DFT results

With r2SCAN+rVV10, we obtain for a W vacancy (V_W) close to the interface between amorphous HfO2 and the underlying monolayer WSe2 (depth 3.2 Å in the WSe2 monolayer from interface 1, 6 Se neighbours) (remark: one site in one model; a metastable level in HSE06; the carrier is trapped on other atoms nearby; not converged with the cell's size; a broken-symmetry spin state; the same calculation in HSE06 missed its lab check) a CTL (-3/-4) referenced to the VBM of single-layer WSe2 of 0.72 eV.